monoclinic ZrO2 (P21/c), Cl on O's site next to interstitial H, charge -1, spin 1/2, on the O site with 3 Zr at a mean 2.09 Å, about C1 symmetry, nucleus: Zr with 6 O at 2.04 to 2.38 Å, 1 H at 2.11 Å and 1 Cl at 2.73 Å, 3.56 Å from the atom with the most spin; PBEsol on HSE06 geometries (remark: hardly checked against measurements for such a metal; the orbital term is left out, and may be large; the isotropic part lacks core polarization); axial ⁹¹Zr hyperfine coupling b (A∥ = a + 2b): 1.17 MHz
zircon (ZrSiO<sub>4</sub>), F–N defect pair (F<sub>O</sub>–N<sub>O</sub>), charge -1, spin 1/2, about Cs symmetry, nucleus: Zr with 7 O at 2.15 to 2.32 Å and 1 F at 2.26 Å, with the most spin; DD-PBE0 on HSE06 geometries (remark: hardly checked against measurements for such a metal; this charge is never the stable one; the orbital term is left out, and may be large; the isotropic part lacks core polarization); axial ⁹¹Zr hyperfine coupling b (A∥ = a + 2b): 27.8 MHz
HfZrO4 (Pc), W on Hf's site next to a vacancy of O, polar orthorhombic phase, Hf and Zr in alternate (001) planes, charge -1, spin 1/2, on the O site with 1 Hf and 2 Zr at a mean 2.11 Å, about C1 symmetry, nucleus: Zr with 6 O at 2.15 to 2.40 Å and 1 W at 2.81 Å, 2.81 Å from the atom with the most spin; PBEsol on HSE06 geometries (remark: hardly checked against measurements for such a metal; this charge is never the stable one; the ground state is unsure; the isotropic part lacks core polarization); axial ⁹¹Zr hyperfine coupling b (A∥ = a + 2b): 1.67 MHz
hexagonal La<sub>2</sub>O<sub>3</sub> (P-3m1, No. 164), F–Zr defect pair (F<sub>O</sub>–Zr<sub>La</sub>), charge +1, spin 1/2, on the O site with 6 La at a mean 2.73 Å, about C1 symmetry, nucleus: Zr with 5 O at 2.06 to 2.16 Å, part of the defect and with the most spin; PBEsol on HSE06 geometries (remark: hardly checked against measurements for such a metal; the orbital term is left out, and may be large; the isotropic part lacks core polarization); axial ⁹¹Zr hyperfine coupling b (A∥ = a + 2b): -6.76 MHz
wurtzite AlN (P63mc), Mg on Al's site next to Zr on Al's site, charge -1, spin 1/2, about Cs symmetry, nucleus: Zr with 5 N at 1.99 to 2.73 Å, part of the defect and with the most spin; r2SCAN on HSE06 geometries (remark: hardly checked against measurements for such a metal; the orbital term is left out, and may be large; the isotropic part lacks core polarization; in a test radical the isotropic part was over 25% off the all-electron value); axial ⁹¹Zr hyperfine coupling b (A∥ = a + 2b): 17.0 MHz
monoclinic HfO2 (P21/c), S on O's site next to Zr on Hf's site, charge +1, spin 1/2, on the O site with 3 Hf at a mean 2.08 Å, about C1 symmetry, nucleus: Zr with 6 O at 2.04 to 2.23 Å and 1 S at 2.89 Å, part of the defect, 2.89 Å from the atom with the most spin; DD-PBE0 on HSE06 geometries (remark: this charge is never the stable one; the isotropic part lacks core polarization); axial ⁹¹Zr hyperfine coupling b (A∥ = a + 2b): -2.98 MHz